Task: estimate the r2SCAN+rVV10 result for a free-standing (100) film of 8 cation layers cut from anatase (I41/amd) TiO2 (2×1 cell, with 2 × (3 O replaced by 2 N) on each face per 72 Å² cell) (remark: not checked against measurements).
Answer: σ_surf along the 7.55 Å cell vector (tension-positive convention) 3.65 N/m, surface stress τ transverse to the 7.55 Å unit-cell edge (τ > 0 tensile) 0.32 N/m and abs. shear surface stress (along the 7.55 Å cell axis) 0.00 N/m